First-principles data

Ta4NbC5 [I4/m], ion: H, by: interstitial, directions: 1 by a learned potential (on structures that it relaxed and DFT didn't) → E_m (H_i, lowest-barrier path, MLIP) 0.39 eV
CeMgV₂O₈ [C2/m, no. 12], ion: H, by: interstitial, directions: 1 by a learned potential (on structures that it relaxed and DFT didn't) → E_m (H_i, lowest-barrier path, MLIP) 0.22 eV
hexagonal GeO₂, ion: H, by: interstitial, directions: 1 by a learned potential (on structures that it relaxed and DFT didn't) → E_m (H_i, lowest-barrier path, MLIP) 0.36 eV
pyrochlore La₂Hf₂O₇ [Fd3̄m, no. 227], ion: H, by: interstitial, directions: 1 by a learned potential (on structures that it relaxed and DFT didn't) → E_m (H_i, lowest-barrier path, MLIP) 0.50 eV